Computed values

* MgPd6In [I4mm], (114) surface: r²SCAN adsorption energy of whole H2S in r2SCAN -0.71 eV
* Ca3Pd4P4 [Pmmm], (112) surface: r²SCAN adsorption energy of whole H2S in r2SCAN -0.66 eV
* rhombohedral Ni3Si4 (10-14) [R-3m]: r²SCAN adsorption energy of whole H2S in r2SCAN -0.58 eV
* A15 PdTi3 (211): r²SCAN adsorption energy of whole H2S in r2SCAN -1.10 eV
* orthorhombic Ga4NiTm (112) [Cmcm]: r²SCAN adsorption energy of whole H2S in r2SCAN -0.85 eV
* monoclinic RuNiNd2 (100) [P21/m]: r²SCAN adsorption energy of whole H2S in r2SCAN -0.57 eV
* cubic Pd3Gd (111) [Pm-3m]: r²SCAN adsorption energy of whole H2S in r2SCAN -0.76 eV
* orthorhombic AlPd2Pr (101) [Pnma]: r²SCAN adsorption energy of whole H2S in r2SCAN -0.76 eV
* orthorhombic Zn8Pd3La3 (001) [Immm]: r²SCAN adsorption energy of whole H2S in r2SCAN -0.65 eV
* trigonal Zn2Pd2Ca3As4 (0001) [P-3m1]: r²SCAN adsorption energy of whole H2S in r2SCAN -0.38 eV
* tetragonal Ga5PdTm (112) [P4/mmm]: r²SCAN adsorption energy of whole H2S in r2SCAN -0.63 eV
* tetragonal Ni7Fe5 (113) [P4/mmm]: r²SCAN adsorption energy of whole H2S in r2SCAN -0.64 eV